Relaxed structures from a DFT study of these cases:
- RuO4 adsorbed on bare Rh(111)
- the reaction RuO4 → RuO3* + O* on bare Rh(111)

They can include metastable forms and reference structures, such as a clean host or a free molecule. Learned potentials proposed many of the starting structures, and made any amorphous part.

A slab (O4Rh64Ru, net moment 1.8 μB), relaxed in r2SCAN+rVV10 with the first 32 atoms held:
69
Lattice="10.7142 0 0 -5.3571 9.2788 0 0 0 25" pbc="T T F"
Rh 0 1.546 6
Rh 2.679 1.546 6
Rh 5.357 1.546 6
Rh 8.036 1.546 6
Rh -1.339 3.866 6
Rh 1.339 3.866 6
Rh 4.018 3.866 6
Rh 6.696 3.866 6
Rh -2.679 6.186 6
Rh 0 6.186 6
Rh 2.679 6.186 6
Rh 5.357 6.186 6
Rh -4.018 8.506 6
Rh -1.339 8.506 6
Rh 1.339 8.506 6
Rh 4.018 8.506 6
Rh 1.339 0.773 8.187
Rh 4.018 0.773 8.187
Rh 6.696 0.773 8.187
Rh 9.375 0.773 8.187
Rh 0 3.093 8.187
Rh 2.679 3.093 8.187
Rh 5.357 3.093 8.187
Rh 8.036 3.093 8.187
Rh -1.339 5.413 8.187
Rh 1.339 5.413 8.187
Rh 4.018 5.413 8.187
Rh 6.696 5.413 8.187
Rh -2.679 7.732 8.187
Rh 0 7.732 8.187
Rh 2.679 7.732 8.187
Rh 5.357 7.732 8.187
Rh 0 0 10.342
Rh 5.357 0.007 10.331
Rh 4.018 2.32 10.344
Rh 6.696 2.32 10.343
Rh 0 4.631 10.312
Rh 2.685 4.636 10.331
Rh 5.357 4.639 10.344
Rh 8.03 4.636 10.331
Rh -1.346 6.963 10.314
Rh 1.346 6.963 10.313
Rh -1.342 2.337 10.372
Rh 1.342 2.337 10.372
Rh -4.004 6.948 10.372
Rh 4.004 6.948 10.372
Rh -2.662 9.272 10.372
Rh 2.661 9.272 10.372
Rh 0 6.184 12.319
Rh 0 1.545 12.504
Rh 2.673 1.543 12.507
Rh 8.041 1.544 12.507
Rh 5.357 1.576 12.499
Rh 4.043 3.852 12.499
Rh 6.671 3.852 12.499
Rh 5.357 6.192 12.507
Rh -4.019 8.506 12.504
Rh 4.019 8.506 12.504
Rh -1.359 3.851 12.565
Rh 1.359 3.851 12.564
Rh -2.701 6.176 12.565
Rh 2.702 6.177 12.564
Rh -1.341 8.53 12.565
Rh 1.341 8.53 12.565
O -1.42 5.369 14.039
O 1.417 5.37 14.037
O -0.001 7.834 14.044
Ru -0.001 6.192 15.066
O -0.006 6.194 16.724

A slab (O4Rh64Ru, net moment 2.6 μB), relaxed in r2SCAN+rVV10 with the first 32 atoms held:
69
Lattice="10.7142 0 0 -5.3571 9.2788 0 0 0 25" pbc="T T F"
Rh 0 1.546 6
Rh 2.679 1.546 6
Rh 5.357 1.546 6
Rh 8.036 1.546 6
Rh -1.339 3.866 6
Rh 1.339 3.866 6
Rh 4.018 3.866 6
Rh 6.696 3.866 6
Rh -2.679 6.186 6
Rh 0 6.186 6
Rh 2.679 6.186 6
Rh 5.357 6.186 6
Rh -4.018 8.506 6
Rh -1.339 8.506 6
Rh 1.339 8.506 6
Rh 4.018 8.506 6
Rh 1.339 0.773 8.187
Rh 4.018 0.773 8.187
Rh 6.696 0.773 8.187
Rh 9.375 0.773 8.187
Rh 0 3.093 8.187
Rh 2.679 3.093 8.187
Rh 5.357 3.093 8.187
Rh 8.036 3.093 8.187
Rh -1.339 5.413 8.187
Rh 1.339 5.413 8.187
Rh 4.018 5.413 8.187
Rh 6.696 5.413 8.187
Rh -2.679 7.732 8.187
Rh 0 7.732 8.187
Rh 2.679 7.732 8.187
Rh 5.357 7.732 8.187
Rh 2.677 0.004 10.334
Rh 5.359 0.001 10.33
Rh -1.339 2.32 10.339
Rh 4.016 2.324 10.328
Rh 6.696 2.33 10.332
Rh -4.014 6.961 10.337
Rh -1.337 6.956 10.334
Rh 1.342 6.955 10.328
Rh 2.687 9.273 10.333
Rh 0.001 0.021 10.355
Rh 1.32 2.313 10.367
Rh -2.66 4.63 10.355
Rh -0.016 4.626 10.367
Rh 2.668 4.633 10.366
Rh 5.382 4.634 10.369
Rh 4.026 6.983 10.369
Rh 2.728 1.541 12.491
Rh 5.317 1.539 12.493
Rh 7.901 1.468 12.459
Rh 1.384 3.892 12.529
Rh 4.038 3.869 12.497
Rh -2.677 6.232 12.487
Rh 0.02 6.232 12.491
Rh 2.691 6.202 12.498
Rh 5.358 6.187 12.498
Rh -3.977 8.484 12.486
Rh -1.337 8.507 12.496
Rh 1.313 8.474 12.493
Rh 0.084 1.49 12.601
Rh 6.694 3.853 12.59
Rh -1.346 3.967 12.601
Rh 4.005 8.51 12.59
O -0.211 2.971 14.016
O 9.932 0.43 14.118
O 8.016 3.747 14.118
Ru 8.816 1.997 14.62
O 8.059 1.56 16.029

A slab (O4Rh64Ru, net moment 2.6 μB), relaxed in r2SCAN+rVV10 with the first 32 atoms held:
69
Lattice="10.7142 0 0 -5.3571 9.2788 0 0 0 25" pbc="T T F"
Rh 0 1.546 6
Rh 2.679 1.546 6
Rh 5.357 1.546 6
Rh 8.036 1.546 6
Rh -1.339 3.866 6
Rh 1.339 3.866 6
Rh 4.018 3.866 6
Rh 6.696 3.866 6
Rh -2.679 6.186 6
Rh 0 6.186 6
Rh 2.679 6.186 6
Rh 5.357 6.186 6
Rh -4.018 8.506 6
Rh -1.339 8.506 6
Rh 1.339 8.506 6
Rh 4.018 8.506 6
Rh 1.339 0.773 8.187
Rh 4.018 0.773 8.187
Rh 6.696 0.773 8.187
Rh 9.375 0.773 8.187
Rh 0 3.093 8.187
Rh 2.679 3.093 8.187
Rh 5.357 3.093 8.187
Rh 8.036 3.093 8.187
Rh -1.339 5.413 8.187
Rh 1.339 5.413 8.187
Rh 4.018 5.413 8.187
Rh 6.696 5.413 8.187
Rh -2.679 7.732 8.187
Rh 0 7.732 8.187
Rh 2.679 7.732 8.187
Rh 5.357 7.732 8.187
Rh -1.336 2.316 10.328
Rh 4.022 2.322 10.336
Rh 6.699 2.317 10.334
Rh -2.677 4.64 10.33
Rh 0.008 4.633 10.333
Rh 5.356 4.643 10.334
Rh -4.02 6.964 10.329
Rh -1.341 6.969 10.333
Rh 1.339 6.959 10.339
Rh 1.347 2.344 10.369
Rh 2.68 4.66 10.355
Rh 3.998 6.952 10.367
Rh -2.654 9.274 10.369
Rh 0.018 9.269 10.355
Rh 2.663 9.265 10.367
Rh 5.346 9.272 10.367
Rh 2.68 1.547 12.498
Rh 0.012 1.562 12.498
Rh 5.359 1.592 12.486
Rh 8.056 1.593 12.491
Rh -1.365 3.835 12.493
Rh 4.059 3.844 12.487
Rh 6.699 3.868 12.496
Rh -0.135 6.108 12.459
Rh -2.719 6.179 12.493
Rh 5.407 6.18 12.491
Rh -3.998 8.508 12.498
Rh 4.062 8.531 12.53
Rh 1.327 3.871 12.589
Rh 2.762 6.128 12.599
Rh -1.341 8.492 12.59
Rh 1.332 8.607 12.599
O 2.472 7.613 14.012
O 1.898 5.071 14.118
O -0.017 8.387 14.118
Ru 0.783 6.637 14.62
O 0.029 6.202 16.032

A slab (O4Rh64Ru, net moment 2 μB), relaxed in r2SCAN+rVV10 with the first 32 atoms held:
69
Lattice="10.7142 0 0 -5.3571 9.2788 0 0 0 25" pbc="T T F"
Rh 0 1.546 6
Rh 2.679 1.546 6
Rh 5.357 1.546 6
Rh 8.036 1.546 6
Rh -1.339 3.866 6
Rh 1.339 3.866 6
Rh 4.018 3.866 6
Rh 6.696 3.866 6
Rh -2.679 6.186 6
Rh 0 6.186 6
Rh 2.679 6.186 6
Rh 5.357 6.186 6
Rh -4.018 8.506 6
Rh -1.339 8.506 6
Rh 1.339 8.506 6
Rh 4.018 8.506 6
Rh 1.339 0.773 8.187
Rh 4.018 0.773 8.187
Rh 6.696 0.773 8.187
Rh 9.375 0.773 8.187
Rh 0 3.093 8.187
Rh 2.679 3.093 8.187
Rh 5.357 3.093 8.187
Rh 8.036 3.093 8.187
Rh -1.339 5.413 8.187
Rh 1.339 5.413 8.187
Rh 4.018 5.413 8.187
Rh 6.696 5.413 8.187
Rh -2.679 7.732 8.187
Rh 0 7.732 8.187
Rh 2.679 7.732 8.187
Rh 5.357 7.732 8.187
Rh 0.002 0.014 10.35
Rh 8.031 0.007 10.33
Rh -1.34 2.338 10.343
Rh 1.34 2.324 10.321
Rh 4.017 2.322 10.333
Rh 6.702 2.332 10.335
Rh 5.362 4.644 10.338
Rh -4.007 6.955 10.345
Rh 4.011 6.961 10.333
Rh -2.676 9.276 10.333
Rh -0.004 9.273 10.333
Rh -0.002 4.649 10.353
Rh 2.665 4.634 10.351
Rh -2.664 4.65 10.386
Rh -1.34 6.948 10.362
Rh 1.319 6.949 10.361
Rh 2.73 1.523 12.489
Rh 7.988 1.525 12.494
Rh 5.36 1.56 12.491
Rh 4.014 3.865 12.491
Rh 6.684 3.856 12.504
Rh 2.69 6.184 12.489
Rh 5.313 6.194 12.49
Rh -4.043 8.544 12.487
Rh -1.328 8.536 12.488
Rh 1.355 8.523 12.491
Rh 4.013 8.525 12.486
Rh 0.006 1.508 12.558
Rh -1.361 3.836 12.615
Rh 1.395 3.856 12.56
Rh -2.762 6.233 12.568
Rh 0.048 6.242 12.611
O 0.07 3.039 13.776
O -2.811 6.627 14.5
O 0 6.005 14.572
Ru -1.632 5.28 14.774
O -2.021 4.035 15.821

A slab (O4Rh64Ru, net moment 2.5 μB), relaxed in r2SCAN+rVV10 with the first 32 atoms held:
69
Lattice="10.7142 0 0 -5.3571 9.2788 0 0 0 25" pbc="T T F"
Rh 0 1.546 6
Rh 2.679 1.546 6
Rh 5.357 1.546 6
Rh 8.036 1.546 6
Rh -1.339 3.866 6
Rh 1.339 3.866 6
Rh 4.018 3.866 6
Rh 6.696 3.866 6
Rh -2.679 6.186 6
Rh 0 6.186 6
Rh 2.679 6.186 6
Rh 5.357 6.186 6
Rh -4.018 8.506 6
Rh -1.339 8.506 6
Rh 1.339 8.506 6
Rh 4.018 8.506 6
Rh 1.339 0.773 8.187
Rh 4.018 0.773 8.187
Rh 6.696 0.773 8.187
Rh 9.375 0.773 8.187
Rh 0 3.093 8.187
Rh 2.679 3.093 8.187
Rh 5.357 3.093 8.187
Rh 8.036 3.093 8.187
Rh -1.339 5.413 8.187
Rh 1.339 5.413 8.187
Rh 4.018 5.413 8.187
Rh 6.696 5.413 8.187
Rh -2.679 7.732 8.187
Rh 0 7.732 8.187
Rh 2.679 7.732 8.187
Rh 5.357 7.732 8.187
Rh -1.339 2.329 10.332
Rh 1.342 2.321 10.337
Rh 4.018 2.318 10.337
Rh 6.694 2.321 10.337
Rh 2.677 4.64 10.337
Rh 5.359 4.64 10.337
Rh 4.018 6.956 10.337
Rh -5.349 9.274 10.332
Rh 2.67 9.274 10.332
Rh -2.674 4.657 10.355
Rh -0.005 4.657 10.355
Rh -4.001 6.954 10.356
Rh -1.339 6.959 10.364
Rh 1.322 6.954 10.356
Rh -2.666 9.266 10.356
Rh -0.013 9.266 10.356
Rh -0.005 1.543 12.491
Rh 8.041 1.544 12.491
Rh 2.667 1.564 12.492
Rh 5.369 1.564 12.493
Rh -1.339 3.827 12.49
Rh 1.349 3.847 12.492
Rh 6.687 3.847 12.492
Rh 4.018 3.866 12.495
Rh 2.7 6.187 12.492
Rh 5.336 6.188 12.493
Rh -4.051 8.525 12.49
Rh 1.373 8.525 12.49
Rh 4.017 8.511 12.491
Rh -2.718 6.164 12.563
Rh 0.039 6.163 12.563
Rh -1.339 8.551 12.563
O -2.776 6.13 14.525
O 0.099 6.126 14.526
O -1.337 8.622 14.526
Ru -1.337 6.961 15.257
O -1.337 6.963 16.937

A slab (O4Rh64Ru, net moment 1.4 μB), relaxed in r2SCAN+rVV10 with the first 32 atoms held:
69
Lattice="10.7142 0 0 -5.3571 9.2788 0 0 0 25" pbc="T T F"
Rh 0 1.546 6
Rh 2.679 1.546 6
Rh 5.357 1.546 6
Rh 8.036 1.546 6
Rh -1.339 3.866 6
Rh 1.339 3.866 6
Rh 4.018 3.866 6
Rh 6.696 3.866 6
Rh -2.679 6.186 6
Rh 0 6.186 6
Rh 2.679 6.186 6
Rh 5.357 6.186 6
Rh -4.018 8.506 6
Rh -1.339 8.506 6
Rh 1.339 8.506 6
Rh 4.018 8.506 6
Rh 1.339 0.773 8.187
Rh 4.018 0.773 8.187
Rh 6.696 0.773 8.187
Rh 9.375 0.773 8.187
Rh 0 3.093 8.187
Rh 2.679 3.093 8.187
Rh 5.357 3.093 8.187
Rh 8.036 3.093 8.187
Rh -1.339 5.413 8.187
Rh 1.339 5.413 8.187
Rh 4.018 5.413 8.187
Rh 6.696 5.413 8.187
Rh -2.679 7.732 8.187
Rh 0 7.732 8.187
Rh 2.679 7.732 8.187
Rh 5.357 7.732 8.187
Rh 2.676 0.002 10.327
Rh 5.359 0.001 10.335
Rh 8.034 0 10.335
Rh 10.708 0.008 10.335
Rh 4.019 2.324 10.338
Rh 6.702 2.322 10.335
Rh 2.672 4.636 10.323
Rh 5.358 4.636 10.34
Rh -4.015 6.954 10.331
Rh -1.332 6.952 10.343
Rh -1.336 2.341 10.356
Rh 1.336 2.341 10.358
Rh -2.659 4.633 10.359
Rh -0.001 4.644 10.366
Rh 1.326 6.95 10.358
Rh 3.999 6.947 10.36
Rh 0.007 1.528 12.491
Rh 2.687 1.521 12.486
Rh 5.362 1.548 12.494
Rh 8.03 1.529 12.493
Rh 4.06 3.852 12.499
Rh 6.688 3.867 12.491
Rh -2.703 6.208 12.49
Rh 5.372 6.196 12.49
Rh -0.018 6.279 12.537
Rh -4.023 8.51 12.488
Rh -1.36 8.537 12.488
Rh 1.354 8.543 12.496
Rh 4.017 8.496 12.492
Rh -1.369 3.835 12.588
Rh 1.393 3.828 12.587
Rh 2.703 6.194 12.554
O 2.198 4.887 14.078
O -1.078 3.895 14.499
O -0.019 6.407 14.489
Ru 0.468 4.723 14.983
O 0.945 4.399 16.559

A slab (O4Rh64Ru, net moment 2.2 μB), relaxed in r2SCAN+rVV10 with the first 32 atoms held:
69
Lattice="10.7142 0 0 -5.3571 9.2788 0 0 0 25" pbc="T T F"
Rh 0 1.546 6
Rh 2.679 1.546 6
Rh 5.357 1.546 6
Rh 8.036 1.546 6
Rh -1.339 3.866 6
Rh 1.339 3.866 6
Rh 4.018 3.866 6
Rh 6.696 3.866 6
Rh -2.679 6.186 6
Rh 0 6.186 6
Rh 2.679 6.186 6
Rh 5.357 6.186 6
Rh -4.018 8.506 6
Rh -1.339 8.506 6
Rh 1.339 8.506 6
Rh 4.018 8.506 6
Rh 1.339 0.773 8.187
Rh 4.018 0.773 8.187
Rh 6.696 0.773 8.187
Rh 9.375 0.773 8.187
Rh 0 3.093 8.187
Rh 2.679 3.093 8.187
Rh 5.357 3.093 8.187
Rh 8.036 3.093 8.187
Rh -1.339 5.413 8.187
Rh 1.339 5.413 8.187
Rh 4.018 5.413 8.187
Rh 6.696 5.413 8.187
Rh -2.679 7.732 8.187
Rh 0 7.732 8.187
Rh 2.679 7.732 8.187
Rh 5.357 7.732 8.187
Rh 2.684 0.001 10.329
Rh 1.34 2.318 10.316
Rh -0.001 4.641 10.316
Rh 2.668 4.633 10.343
Rh 5.362 4.633 10.331
Rh 8.043 4.622 10.35
Rh -1.336 6.964 10.329
Rh 4.015 6.966 10.331
Rh 6.693 6.957 10.328
Rh 5.374 0.01 10.374
Rh 8.019 0.01 10.376
Rh 10.703 0.015 10.35
Rh 4.037 2.309 10.357
Rh 6.696 2.3 10.376
Rh 9.355 2.308 10.35
Rh 1.339 6.981 10.357
Rh 2.682 1.515 12.481
Rh 3.992 3.897 12.483
Rh 6.705 3.912 12.483
Rh 2.692 6.148 12.483
Rh -2.68 6.182 12.489
Rh -0.026 6.205 12.481
Rh 5.36 6.188 12.489
Rh -4.022 8.506 12.489
Rh -1.385 8.479 12.482
Rh 4.062 8.49 12.484
Rh 0.037 1.524 12.563
Rh 5.257 1.614 12.604
Rh 8.097 1.582 12.607
Rh -1.341 3.909 12.563
Rh 1.36 3.878 12.56
Rh 1.348 8.385 12.604
O 0.02 3.104 13.771
Ru 6.668 0.757 14.594
O 8.209 1.649 14.617
O 5.129 1.661 14.617
O 1.323 8.25 14.616
